Simulation summary

With r2SCAN+rVV10, we obtain for a (0001)-oriented surface of AlOF (aluminium oxyfluoride) [R3m, #160] a surface energy of 0.18 J/m2.
With r²SCAN, we obtain for a (101̄)-oriented surface of Mn₅FeAs₄ [C2/m, #12] a surface energy of 0.89 J/m2.
With r²SCAN, we obtain for the (001) surface of Zn2Si2As3P [C2] a surface energy of 0.88 J/m2.
Calculations on a (101)-oriented surface of AgZn₃ [Pmm2, #25] with r²SCAN yield a surface energy of 0.81 J/m2.
Calculations on a (101̄0)-oriented surface of wurtzite aluminum antimonide with r2SCAN+rVV10 yield a surface energy of 0.67 J/m2.
With r²SCAN, we obtain for a (110)-oriented surface of Ag₂CuPSe₄ [Pmn2₁, #31] a surface energy of 0.21 J/m2.
With r²SCAN, we obtain for a (100)-oriented surface of ZrSnO₄ [Pmmm, #47] a surface energy of 1.27 J/m2.
Calculations on a (101̄4)-oriented surface of calcite-type scandium borate with r²SCAN yield a surface energy of 0.96 J/m2.
With r²SCAN, we obtain for a (010)-oriented surface of MoO₃ (molybdenum(VI) oxide) [Pc, #7] a surface energy of 0.35 J/m2.
Calculations on a (211)-oriented surface of BaSrGaTaO₆ [F4̄3m, #216] with r²SCAN yield a surface energy of 1.41 J/m2.
Calculations on the (211) surface of AgIn3 [Pm-3m] with GGA-PBEsol (remark: perhaps lowered by a distortion) yield a surface energy of 0.44 J/m2.
Calculations on a (001)-oriented surface of BaRuGe₃ [I4mm, #107] with r²SCAN yield a surface energy of 0.92 J/m2.